DFT results

| crystal | space group | system | functional | work function Φ [eV] |
|---|---|---|---|---|
| WSiGe | Cmmm | (010)-oriented surface, 8.0 Å thick film | DFT-PBE | 4.4 |
| BiSbTe$_{3}$ | - | neutral Te-on-Bi antisite defect in a sheet, 35-atom supercell | DFT (LDA) | 4.5 |
| Ni$_{2}$SiGe | Pmc2$_{1}$ | (010)-oriented surface, 11.3 Å thick film | DFT-PBEsol | 4.4 |
| PtNiSi$_{2}$ | Pmn2$_{1}$ | (100)-oriented surface, 3.5 Å thick film | DFT-PBE | 4.9 |